DFT-LDA gives HfMnRhGe (F-43m) a shear modulus (Hill average) of 88.96 GPa, a Young's modulus (Hill average) of 235.8 GPa, an elastic constant C11 of 365.0 GPa, an elastic constant C12 of 155.6 GPa, an elastic constant C44 of 79.78 GPa and a Poisson's ratio (Hill average) of 0.326.
SevenNet-l3i5 (machine-learned potential) predicts that Hf3GeO (Cmcm) has a shear modulus (Hill average) of 62.31 GPa, a Young's modulus (Hill average) of 164.7 GPa, a Poisson's ratio (Hill average) of 0.322, a longitudinal speed of sound in a polycrystal of 4.345 km/s, a transverse speed of sound in a polycrystal of 2.227 km/s and an elastic Debye temperature of 291.8 K.
EAM (force field) gives Ta7Mo (I4/mmm) a shear modulus (Hill average) of 71.86 GPa, a Young's modulus (Hill average) of 192.3 GPa, an elastic constant C11 of 303.1 GPa, an elastic constant C12 of 126.6 GPa, an elastic constant C13 of 162.7 GPa and an elastic constant C33 of 272.1 GPa.
DFT-LDA gives LiAgPbN2 (P-4m2) a shear modulus (Hill average) of 35.33 GPa, a Young's modulus (Hill average) of 94.27 GPa, an elastic constant C11 of 148.5 GPa, an elastic constant C12 of 101.3 GPa, an elastic constant C13 of 61.59 GPa and an elastic constant C33 of 123.7 GPa.
r2SCAN meta-GGA predicts that LiGaSTe (Cc) has a shear modulus (Hill average) of 18.59 GPa, a Young's modulus (Hill average) of 47.84 GPa, a Poisson's ratio (Hill average) of 0.287, a longitudinal speed of sound in a polycrystal of 3.952 km/s and a transverse speed of sound in a polycrystal of 2.162 km/s.
PET-OMat-S (machine-learned potential) gives Mn4FeAl5 (P4/mmm) (remark: doubtful: it relaxed to a cell whose proportions differ from the given one's by over 8%) a shear modulus (Hill average) of 79.73 GPa, a Young's modulus (Hill average) of 201.5 GPa, an elastic constant C11 of 281.8 GPa, an elastic constant C12 of 74.38 GPa, an elastic constant C13 of 110.8 GPa and an elastic constant C33 of 157.4 GPa.
MACE-MPA-0 (machine-learned potential) gives CaRh2Sn7 (I4/mmm) a shear modulus (Hill average) of 24.22 GPa, a Young's modulus (Hill average) of 64.46 GPa, an elastic constant C11 of 99.58 GPa, an elastic constant C12 of 45.23 GPa, an elastic constant C13 of 45.30 GPa and an elastic constant C33 of 99.98 GPa.
MACE-MPA-0 (machine-learned potential) predicts that LaRuPbSi (P21/m) has a shear modulus (Hill average) of 35.47 GPa, a Young's modulus (Hill average) of 92.79 GPa, a Poisson's ratio (Hill average) of 0.308, a longitudinal speed of sound in a polycrystal of 3.837 km/s, a transverse speed of sound in a polycrystal of 2.022 km/s and an elastic Debye temperature of 237.6 K.
PET-OMat-S (machine-learned potential) predicts that SrCaRh2In8 (Pmm2) has a shear modulus (Hill average) of 27.66 GPa, a Young's modulus (Hill average) of 71.61 GPa, a Poisson's ratio (Hill average) of 0.294, a longitudinal speed of sound in a polycrystal of 3.641 km/s, a transverse speed of sound in a polycrystal of 1.966 km/s and an elastic Debye temperature of 225.8 K.
Stillinger-Weber (force field) predicts that Hg3S2Te (P63mc) has a shear modulus (Hill average) of 17.57 GPa, a Young's modulus (Hill average) of 47.69 GPa, an elastic constant C11 of 76.02 GPa, an elastic constant C12 of 44.43 GPa, an elastic constant C13 of 43.01 GPa and an elastic constant C33 of 90.27 GPa.
MACE-MPA-0 (machine-learned potential) predicts that Y3Ni2Au3 (P-62m) has a shear modulus (Hill average) of 38.56 GPa, a Young's modulus (Hill average) of 101.2 GPa, an elastic constant C11 of 150.7 GPa, an elastic constant C12 of 67.88 GPa, an elastic constant C13 of 68.43 GPa and an elastic constant C33 of 109.6 GPa.
MACE-MPA-0 (machine-learned potential) predicts that KH2PO3Te (Cm) has a shear modulus (Hill average) of 5.32 GPa, a Young's modulus (Hill average) of 14.63 GPa, a Poisson's ratio (Hill average) of 0.375, a longitudinal speed of sound in a polycrystal of 3.092 km/s, a transverse speed of sound in a polycrystal of 1.381 km/s and an elastic Debye temperature of 175.6 K.
CHGNet 0.3.0 (machine-learned potential) predicts that Mg3ZnN2O (P4/mmm) has a shear modulus (Hill average) of 33.82 GPa, a Young's modulus (Hill average) of 90.85 GPa, an elastic constant C11 of 174.8 GPa, an elastic constant C12 of 47.41 GPa, an elastic constant C13 of 63.23 GPa and an elastic constant C33 of 173.3 GPa.
DFT (PBEsol) gives MgGeAs2 (magnesium germanium arsenide) (I-42d) (at p = 0.5 GPa) a shear modulus (Hill average) of 24.65 GPa, a Young's modulus (Hill average) of 64.95 GPa, an elastic constant C11 of 88.06 GPa, an elastic constant C12 of 46.05 GPa and an elastic constant C13 of 49.98 GPa.
SevenNet-0 (machine-learned potential) gives Be3HgS4 (P-43m) a shear modulus (Hill average) of 27.66 GPa, a Young's modulus (Hill average) of 73.61 GPa, an elastic constant C11 of 108.7 GPa, an elastic constant C12 of 54.43 GPa, an elastic constant C44 of 28.02 GPa and a Poisson's ratio (Hill average) of 0.331.
SevenNet-l3i5 (machine-learned potential) gives Ca2Sn4Se3S3 (P2/m) a shear modulus (Hill average) of 21.55 GPa, a Young's modulus (Hill average) of 56.39 GPa, a Poisson's ratio (Hill average) of 0.308, a longitudinal speed of sound in a polycrystal of 4.082 km/s, a transverse speed of sound in a polycrystal of 2.149 km/s and an elastic Debye temperature of 240.4 K.
PET-OMat-S (machine-learned potential) gives ScNbMnFe (P42/mmc) a shear modulus (Hill average) of 60.99 GPa, a Young's modulus (Hill average) of 161.8 GPa, an elastic constant C11 of 234.5 GPa, an elastic constant C12 of 129.0 GPa, an elastic constant C13 of 99.60 GPa and an elastic constant C33 of 269.9 GPa.
SevenNet-0 (machine-learned potential) gives Sr2ZrPbO6 (C2/m) a shear modulus (Hill average) of 57.99 GPa, a Young's modulus (Hill average) of 150.6 GPa, a Poisson's ratio (Hill average) of 0.298, a longitudinal speed of sound in a polycrystal of 5.629 km/s, a transverse speed of sound in a polycrystal of 3.018 km/s and an elastic Debye temperature of 408.2 K.
DFT (PBEsol) gives W2IrPtNi2 (P4mm) a shear modulus (Hill average) of 120.8 GPa, a Young's modulus (Hill average) of 318.3 GPa, an elastic constant C11 of 494.2 GPa, an elastic constant C12 of 159.4 GPa, an elastic constant C13 of 229.9 GPa and an elastic constant C33 of 389.4 GPa.
PET-OMat-S (machine-learned potential) gives ZrVFe3Co (R3m) a shear modulus (Hill average) of 57.91 GPa, a Young's modulus (Hill average) of 153.3 GPa, an elastic constant C11 of 225.7 GPa, an elastic constant C12 of 84.02 GPa, an elastic constant C13 of 111.4 GPa and an elastic constant C33 of 249.6 GPa.
SevenNet-0 (machine-learned potential) predicts that ZrNbNi2Ge2 (Pmn21) has a shear modulus (Hill average) of 41.06 GPa, a Young's modulus (Hill average) of 113.8 GPa, a Poisson's ratio (Hill average) of 0.386, a longitudinal speed of sound in a polycrystal of 5.211 km/s, a transverse speed of sound in a polycrystal of 2.243 km/s and an elastic Debye temperature of 304.9 K.
PET-OMat-S (machine-learned potential) gives Li3AgI4 (Amm2) a shear modulus (Hill average) of 4.61 GPa, a Young's modulus (Hill average) of 12.63 GPa, a Poisson's ratio (Hill average) of 0.370, a longitudinal speed of sound in a polycrystal of 2.403 km/s, a transverse speed of sound in a polycrystal of 1.091 km/s and an elastic Debye temperature of 112.9 K.
MEAM (force field) predicts that Fe6Co2MnNi (I4mm) (71% unlike-species pairs, I4mm ordering) has a shear modulus (Hill average) of 72.04 GPa, a Young's modulus (Hill average) of 191.1 GPa, a highest zone-centre vibration of the computed cell of 293.5 cm⁻¹, an energy relative to the P4mm order with 0% unlike pairs of -6.654 meV/atom, a Poisson's ratio (Hill average) of 0.326 and a longitudinal speed of sound in a polycrystal of 5.897 km/s.
MACE-MPA-0 (machine-learned potential) predicts that Ta3RhFe2Al3 (P-62m) has a shear modulus (Hill average) of 61.65 GPa, a Young's modulus (Hill average) of 166.5 GPa, an elastic constant C11 of 259.5 GPa, an elastic constant C12 of 147.0 GPa, an elastic constant C13 of 160.0 GPa and an elastic constant C33 of 221.2 GPa.